Calculated properties

formula & space group & case & theory & calculated band gap [eV] & experimental value \\
\hline
FeScAlCrTe6 & P-31c & - & r²SCAN+rVV10 & 0.00 & - \\
Be9BO9N & Cm & - & HSE06 & 8.86 & - \\
Sr3Ge2O7 & #139 & - & HSE06 & 3.38 & - \\
Lu2VO5 & #19 & - & r²SCAN+U & 1.03 & - \\
NaTi2Ge2NOF18 & #2 & - & GW (G0W0 from r²SCAN) & 8.02 & - \\
Ti3Ag2Ge3 & P4/mmm & - & r2SCAN & 0.00 & - \\
GaGe3N5 & #6 & without spin polarization & r2SCAN & 1.28 & - \\
alpha-Bi2O3 & #14 & - & G0W0 with spin-orbit coupling & 3.24 & band gap 2.8 eV (α, monoclinic) \\
YWB4 & Cmmm & - & r2SCAN & 0.00 & - \\
SrLa2Re4O12 & #146 & without spin polarization & HSE06 & 0.00 & - \\
AlN & R-3m & - & DD-r²SCANH & 0.32 & AlN (wurtzite, P63mc): band gap 6.0 eV (300 K) \\
RbPaS3 & #221 & - & DD-r²SCANH with spin-orbit coupling & 2.12 & - \\
ZrCrGe2 & #55 & without spin polarization & r2SCAN & 0.00 & - \\
PbTiO2 & P21/c & no spin & r²SCAN+U+rVV10 & 0.00 & - \\
Cs8In11I & #167 & - & r²SCAN+rVV10 & 0.86 & - \\
KBa2SrCrTiRu2O12 & #11 & - & HSE06 & 1.80 & - \\